Simulation summary

| Formula | Case | Theory | Remark | Result |
|---|---|---|---|---|
| mono-F-terminated Ge(111), one F per top-layer Ge | etch step Br2(g) → Br (on a further Ge) + Br (on a further Ge), with the surface's Ge-Ge and Ge-Ge parted, and Ge-F formed, and Ge-F parted (the first reaction of Br2 near the Ge-Ge back bond of (*Ge)GeF3; once the site has reacted with 2 F2), 1.25 nm² cell | r2SCAN+rVV10 | an adsorbed atom starts beneath the surface | change in zero-point energy from the adsorbed state to the transition state -0.02 eV; zero-point vibrational energy correction to the TS energy, with separated reactants as the zero of energy 0.00 eV; zero-point energy contribution to the adsorption energy prior to reaction 0.02 eV; zero-point correction to ΔEr, infinitely separated reactants to product 0.01 eV |
| α-cristobalite SiO2(101) with 4.9 F per nm² | ligand transfer F* + AlF(CH3)2 → CH3* + AlF2(CH3), which hands CH3 to a top Si atom (originally bonded to 3 O and 1 F), 1.63 nm² cell | r2SCAN+rVV10 | - | change in zero-point energy from the adsorbed state to the transition state 0.03 eV; zero-point vibrational energy correction to the TS energy, with separated reactants as the zero of energy 0.06 eV; zero-point energy contribution to the adsorption energy prior to reaction 0.03 eV; ZPE correction to the reaction energy (separated reactants → separated products) 0.03 eV |
| otherwise H-covered Si(001)-2×1 | reaction GeH3SiH3(g) → GeH3* + SiH3* (dissociative adsorption) at the two atoms of one dimer (bare Si and bare Si), 2.36 nm² cell | r2SCAN+rVV10 | - | ΔZPE‡ relative to the adsorbed pre-reaction complex -0.07 eV; ZPE(TS) − ZPE(separated reactants) -0.06 eV; zero-point vibrational energy (ZPVE) correction to the adsorption energy prior to reaction 0.01 eV; ZPE correction to ΔEr, separated reactants → product 0.03 eV |
| clean GaN (112̄0) facet | reaction Mg(C5H5)2(g) → MgC5H5* + C5H5* (dissociative adsorption; MgC5H5 goes to the Ga atom and C5H5 to the N atom) at two top atoms that face each other across a trough (bare Ga and bare N), 1.14 nm² cell | r2SCAN+rVV10 | crowded by its periodic images; the saddle covers only a later part of the step | ΔE_ZPE of the intrinsic activation barrier (adsorbed state → TS) -0.05 eV; ZPE correction to the apparent activation barrier, measured from the separated reactants -0.05 eV |